Calculated properties

Calculations on the recoil ejection of Cl from the surface of initially bare monoclinic HfO2(-111), then modified (added HCl: 0.8 per nm²) (kick along the outward normal to the Cl atom, which has 3 Cl-Hf bonds to the surface and is outermost, 1.31 nm² cell at 0 K, one trajectory after a recoil of 6.194 eV) with r²SCAN molecular dynamics yield an increase in potential energy at t = 8.8 fs of 0.55 eV, an increase in potential energy at t = 19.3 fs of 1.46 eV, an increase in potential energy at t = 29.8 fs of 2.15 eV, an increase in potential energy at t = 40.3 fs of 2.64 eV and an increase in potential energy at t = 52.3 fs of 3.05 eV.
Calculations on the recoil ejection of Ge from the surface of H-terminated Ge(100)-(2×1) (one H per dimer atom) (single MD trajectory, 10.96 eV outward normal recoil of Ge (4 Ge-Ge surface bonds, depth 2.72 Å below the top atom), cell area 1.28 nm², 0 K) with r²SCAN molecular dynamics yield an increase in potential energy at t = 268.82 fs of 9.65 eV.